Within r2SCAN-D4/SMD//B3LYP-D4, the aqueous conversion of CH3C(O)OOH + SiF3(SiH(SiH3)2) into CH3COOH + SiF3(OSiH(SiH3)2) (1 M undissociated species in pure water, implicit solvent only) (remark: checked against only a few measurements) is found to have a reaction free energy at 25 °C of -496.0 kJ/mol.
A Ti interstitial defect in GaAs (charge +2, spin 1, about C3v symmetry, nucleus: Ti with 4 Ga at 2.66 to 2.71 Å and 6 As at 2.79 to 2.87 Å, part of the defect and with the most spin) was studied in PBEsol on HSE06 geometries (remark: not checked against measurements), where its e²qQ/h of ⁴⁷Ti equals 22.3 MHz.